Calculated properties

Q: What does r²SCAN give for orthorhombic YbNiC$_{2}$ [#38]?
A: The site moments (Yb) is 0.33 μB and the site moments (Ni) is 0.03 μB.